{"formula": "film of Ni2In3(01-11) on cubic TaN(100)", "xc": "r2SCAN+rVV10", "work of separation [J/m²]": 1.71, "shortest distance across [Å]": 2.01, "contact potential [eV]": 1.18}
{"formula": "LuPS4 bilayer", "xc": "r2SCAN+rVV10", "remark": "this method failed a lab check: work of separation", "work of separation [J/m²]": 0.227}
{"formula": "Rh(111) coating on Sr2TiO4(001)", "xc": "r2SCAN+rVV10", "remark": "this method failed a lab check: a work of adhesion's change between two substrates", "work of separation [J/m²]": 1.13, "work of adhesion (at most twice the metal's surface energy) [J/m²]": 1.13, "contact angle [degrees]": 125}
{"formula": "tetragonal GeO2(100)/CaS(100)", "xc": "r2SCAN+rVV10 with HSE06 band edges", "valence offset (film less substrate) [eV]": -3.66, "conduction offset (film less substrate) [eV]": -3.30}
{"formula": "film of Sb2Se3(100) on Sr2TiO4(001)", "xc": "r2SCAN+rVV10", "work of separation [J/m²]": 0.331, "shortest distance across [Å]": 3.06, "interface dipole [eV]": 0.527}
{"formula": "Au(100) contact on GeS(100), coincidence cell 2", "xc": "r2SCAN+rVV10 with HSE06 band edges", "remark": "this method failed a lab check: a barrier's change between two metals on one substrate", "electron barrier [eV]": 0.835, "hole barrier [eV]": 0.853}
{"formula": "film of AlP(100) on NaH(100)", "xc": "r2SCAN+rVV10", "work of separation [J/m²]": 1.10, "shortest distance across [Å]": 1.68, "interface dipole [eV]": 2.50}
{"formula": "Ta3Sc/a-ZrO2 stack", "xc": "r²SCAN", "remark": "a learned potential made the glass", "work function of the parted electrode [eV]": 3.33, "unrelaxed work of separation [J/m²]": 4.28}
{"formula": "film of BaBiO3(111) on cubic GaN(110)", "xc": "r2SCAN+rVV10", "work of separation [J/m²]": 1.41, "shortest distance across [Å]": 1.90, "interface dipole [eV]": -1.26}
{"formula": "In2Ge2O7(010)/RbLaSe2(0001)", "xc": "r2SCAN+rVV10 with HSE06 band edges", "valence offset (film less substrate) [eV]": -1.93, "conduction offset (film less substrate) [eV]": -0.928}
{"formula": "PbZrO3(100)/cubic CdS(110), coincidence cell 2", "xc": "r2SCAN+rVV10 with HSE06 band edges", "valence offset (film less substrate) [eV]": 0.896, "conduction offset (film less substrate) [eV]": 2.32}
{"formula": "GaN–a-Ga0.8Ge0.2O1.6 interface", "xc": "r2SCAN with hybrid band edges", "remark": "a learned potential made the glass", "hole barrier [eV]": 1.13}